First-principles data

Q: What does DFT-PBEsol give for Cu2Pd6B (No. 225) (+3% biaxial strain in the (001) plane)?
A: The mean atomic volume is 13.7 A^3/atom.